Calculated properties

[GW (G0W0@r2SCAN)] GaAl2P2N (Imm2): computed electronic band gap = 1.9 eV